Ge$_3$SiO$_8$ in P2/m / r2SCAN / Hill-averaged shear modulus G$_H$ 164.0 GPa / isotropic Young's modulus in the Voigt–Reuss–Hill (VRH) scheme 408.0 GPa / VRH Poisson's ratio 0.244 / longitudinal sound velocity v$_l$ (polycrystalline) 9.136 km/s / shear sound speed (polycrystalline) 5.316 km/s / elastic Debye temperature θ$_D$ 846.7 K
In$_2$AlSb$_3$(100) in I$\bar{4}$m2, 6.8 Å thick layer / PBEsol+D3(BJ) / IP 4.61 eV
InSn$_3$ in Fm$\bar{3}$m / PBEsol (remark: doubtful: the k-mesh, or the interpolation on it, may be too coarse) / enthalpy of formation 0.01 eV per atom
InAlPAs in P3m1 / PET-OMat-S+D3(BJ) (machine-learned potential) / B$_0$ 67 GPa
Zn$_2$SnGeN$_4$ in Pc / PBE+D3 / electron effective mass m* 0.12 m_0
Sn2GeSSe5 in Cm, sheet, 3 layers / r2SCAN / calculated band gap E$_g$ 0.66 eV
tin monocarbide (SnC) in I$\bar{4}$m2, biaxially strained by -1.5% in the (001) plane / PBEsol / unit-cell parameter a 3.502 Å / c-axis length 5.096 Å
Pt3Fe in P4/mmm, Au substituting for Pt (site 1 of 2), 1 in 24 / PBE / mean density of states in a window of roughly ±0.4 eV centred on E$_F$ 0.952 states/eV per atom / total spin moment m$_s$ of the cell 0.000 μB / largest local spin magnetic moment μ$_{spin}$ 3.348 μB
BaNCSCl in P21/m, (010) surface, 9.3 Å film / PBE / surface energy per unit area 0.22 J m⁻²
rock-salt indium monoarsenide(001) in Fm$\bar{3}$m, 8.6 Å thick layer / MACE-MPA-0 (machine-learned potential) / surface energy per unit area 0.31 J m⁻² [observed: InAs (F-43m): surface energy = 0.43 J/m² (single crystal, (110) face, indentation)]
In3AlGaAs5 in Cm, (010) surface, 6.3 Å film / PBE0@PBE / IP 5.71 eV
cesium hexabromoselenate(IV) (Cs$_2$SeBr$_6$) in Fm$\bar{3}$m, (111) surface plane, 6.2 Å thick layer / r2SCAN / surface energy per unit area 0.09 J m⁻²
HfO2 in Pca21, N substituting for O (3-fold site), 12.5% N / PBE / total spin moment m$_s$ of the cell 1 μB / largest local spin magnetic moment μ$_{spin}$ 0.859 μB
LaY in R3m, (11-20) surface, 7.4 Å film / PET-OMat-S (machine-learned potential) / surface energy per unit area 0.82 J m⁻²
LiGd$_3$Ag$_4$ in Im$\bar{3}$m / LAK / cell volume per atom 25.1 Å³ per atom
CaBe$_2$Ge$_2$(100) in P4/nmm, 12.1 Å thick layer / PBE / mean density of states in a window of roughly ±0.2 eV centred on E$_F$ 0.217 states/eV per atom
InGaN$_2$(100) in Pmn2$_1$, 5.1 Å thick layer / PBE / IP 5.28 eV
bismuth oxytelluride (Bi$_2$O$_2$Te) in I4/mmm / PBEsol+D3(BJ) / calculated band gap E$_g$ 0.00 eV
Y6AlGaC2 in Fm-3m, neutral Ga-on-Y antisite, 30-atom cell, from the pure elements / PBEsol / defect formation enthalpy ΔH$_f$ 1.65 eV
ScInO3 in C2/m / PBE / enthalpy of formation -2.49 eV per atom
Y$_2$AlPbSi$_2$ in P$\bar{1}$ / AM05 / cell volume per atom 21.3 Å³ per atom
gallium monophosphide (GaP), film with its surfaces parallel to the (110) planes, thickness ≈ 10 Å, N substituted for the outermost P / PBEsol / E$_{vac}$ − E$_F$ 4.93 eV
Zr$_2$Sn$_2$S$_5$Se$_3$ in Cm, P replacing S (site 2 of 3), 1 out of 10 / SevenNet-0 (machine-learned potential) / substitution energy 1.39 eV
Zr$_2$AlN in P6$_3$/mmc, Hf replacing Zr, Hf doping level: 6.25% / PBE / mean density of states in a window of roughly ±0.4 eV centred on E$_F$ 0.373 states/eV per atom